Calculated properties

According to SevenNet-l3i5+D3(BJ) (machine-learned potential), a neutral Se vacancy in a sheet of GeAsSe (24-atom cell, from the pure elements) has a formation enthalpy of 0.93 eV.
At the TPSS level, neutral Mg_V in MgV2O6 (C2/m) (27-atom host supercell, chemical potentials taken from the elemental phases) (remark: doubtful: it includes the strain energy of another functional's geometry) shows a formation enthalpy of 4.52 eV.
According to DFT-PBEsol, a neutral Si vacancy (site 1 of 4) in Sn3Si5 (Amm2) (32-atom cell, Si-rich) has a formation enthalpy of 1.56 eV.
At the DFT (LDA) level, neutral V_Al (site 2 of 2) in rhombohedral Al4C3 (28-atom simulation cell, C-rich chemical potentials) shows a formation enthalpy of 4.72 eV.
At the DFT-PBEsol level, neutral V_As in ordered AlP0.5As0.5 (P3m1) (36-atom host supercell, chemical potentials taken from the elemental phases) shows a formation enthalpy of 3.60 eV.
At the DFT-PBEsol level, neutral O_i in HfN (P6_3/mmc) (36-atom simulation cell, Hf-rich chemical potentials) shows a formation enthalpy of -0.62 eV.
According to MS2, neutral Cu_i in ordered Mg0.75Zn0.25O (Pmm2) (biaxial ε∥ = +0.75% in (010) ({0001} in hexagonal indices), 32 atoms/cell, μi from the pure elements) (remark: doubtful: it includes the strain energy of another functional's geometry) has a formation enthalpy of 4.51 eV.
According to DFT (LDA), a neutral Se vacancy (next to 3 Mo) in MoVS2Se2 (P3m1) (24-atom cell, from the pure elements) (remark: doubtful: it includes the strain energy of another functional's geometry) has a formation enthalpy of 2.89 eV.
According to revPBE+D3(BJ), neutral Cu_i in ordered Cd0.5Zn0.5O (P-4m2) (32-atom host supercell, chemical potentials taken from the elemental phases) (remark: doubtful: it includes the strain energy of another functional's geometry) has a formation enthalpy of 1.87 eV.
According to PET-OMat-S (machine-learned potential), neutral V_Zr in ordered Zr0.5Ti0.5S2 (P-3m1) (24-atom host supercell, chemical potentials taken from the elemental phases) (remark: doubtful: it includes the strain energy of another functional's geometry) has a formation enthalpy of 8.46 eV.
At the DFT-PBE level, neutral V_Nb in NbCo2 (Fd-3m) (24-atom simulation cell, Co-rich chemical potentials) (remark: doubtful: it includes the strain energy of another functional's geometry) shows a formation enthalpy of 1.60 eV.
According to PET-MAD-S 1.6 (machine-learned potential), neutral V_Si in ordered Sn0.5Ge0.25Si0.25 (P-4m2) (32-atom host supercell, chemical potentials taken from the elemental phases) has a formation enthalpy of 1.52 eV.
At the PET-OMAD-S+D3(BJ) (machine-learned potential) level, neutral V_Se (site 2 of 3) in ordered SnS0.5Se1.5 (P-1) (24-atom host supercell, chemical potentials taken from the elemental phases) shows a formation enthalpy of 1.51 eV.
At the PET-MAD-S 1.6 (machine-learned potential) level, neutral In_Sc in ScInAl2N4 (R3m) (32-atom host supercell, chemical potentials taken from the elemental phases) shows a formation enthalpy of 4.92 eV.
At the DFT-PBEsol level, neutral V_H in ordered Sr0.5Ba0.5H2 (P4/mmm) (24-atom host supercell, chemical potentials taken from the elemental phases) (remark: doubtful: it includes the strain energy of another functional's geometry) shows a formation enthalpy of 0.68 eV.
At the DFT-PBE level, a neutral Nb vacancy (site 1 of 2) in TaNb3C4 (P-6m2) (32-atom cell, from the pure elements) (remark: doubtful: it includes the strain energy of another functional's geometry) shows a formation enthalpy of 4.47 eV.
According to SevenNet-l3i5 (machine-learned potential), neutral V_Zn (site 5 of 5) in MgZn5O6 (P3m1) (36-atom host supercell, chemical potentials taken from the elemental phases) has a formation enthalpy of 5.19 eV.
At the DFT-PBE level, neutral V_O (site 3 of 4) in MgCdZn4O6 (P2/m) (24-atom host supercell, chemical potentials taken from the elemental phases) (remark: doubtful: it includes the strain energy of another functional's geometry) shows a formation enthalpy of 3.80 eV.
At the PET-OMat-S (machine-learned potential) level, neutral V_In in Nb6InSn (Pm-3) (32-atom host supercell, chemical potentials taken from the elemental phases) shows a formation enthalpy of 3.20 eV.
According to DFT-PBE, neutral V_Y (site 1 of 2) in a sheet of Y2C2IBr (24-atom host supercell, chemical potentials taken from the elemental phases) has a formation enthalpy of 3.99 eV.
According to PET-OMat-S (machine-learned potential), neutral C_i in θ-TaN (Ta-rich chemical potentials, 36 atoms per supercell, biaxial ε∥ = -1% in (0001)) has a formation enthalpy of 5.95 eV.
At the DFT (r2SCAN) level, neutral V_Nb (next to 6 C) in Nb5C2N3 (P-6m2) (40-atom host supercell, chemical potentials taken from the elemental phases) (remark: doubtful: it includes the strain energy of another functional's geometry) shows a formation enthalpy of 4.32 eV.
At the PET-MAD-S 1.6 (machine-learned potential) level, neutral V_N (next to 4 Hf and 2 Nb) in Hf3NbN4 (Pm-3m) (32-atom host supercell, chemical potentials taken from the elemental phases) shows a formation enthalpy of 2.29 eV.
According to PBE+D3(BJ), neutral Sn_C (next to 3 Si and 1 Sn) in GeSi2C2Sn (P3m1) (24-atom host supercell, chemical potentials taken from the elemental phases) (remark: doubtful: it includes the strain energy of another functional's geometry) has a formation enthalpy of 0.65 eV.
According to SevenNet-0 (machine-learned potential), neutral O_i in rock-salt KI (32-atom simulation cell, K-rich chemical potentials) has a formation enthalpy of 0.19 eV.
According to PET-MAD-S 1.6 (machine-learned potential), neutral V_Ti in Ti2CN (R-3m) (28-atom host supercell, chemical potentials taken from the elemental phases) has a formation enthalpy of 6.30 eV.
According to DFT (r2SCAN), neutral V_O (site 3 of 5) in ordered Ge0.5Si0.5O2 (C2) (36-atom host supercell, chemical potentials taken from the elemental phases) has a formation enthalpy of 4.07 eV.
At the DFT (LDA) level, a neutral Li interstitial in LiRh (P-6m2) (36-atom cell, Li-rich) (remark: doubtful: it includes the strain energy of another functional's geometry) shows a formation enthalpy of 0.95 eV.
At the PBE+D3(BJ) level, neutral Cu_i in Pt4SSe3Te4 (P3m1) (36-atom host supercell, chemical potentials taken from the elemental phases) shows a formation enthalpy of 1.02 eV.
According to optB88-vdW, neutral V_Si (site 1 of 2) in ordered Sn0.25Si0.75O2 (Cmmm) (24-atom host supercell, chemical potentials taken from the elemental phases) has a formation enthalpy of 12.41 eV.
According to DFT-PBE, neutral V_Te (next to 3 Bi) in a sheet of GeBiSbTe4 (28-atom host supercell, chemical potentials taken from the elemental phases) has a formation enthalpy of 1.32 eV.
According to DFT-PBE, a neutral N vacancy (site 2 of 4) in Ge3Si3N8 (Imm2) (28-atom cell, from the pure elements) has a formation enthalpy of 2.51 eV.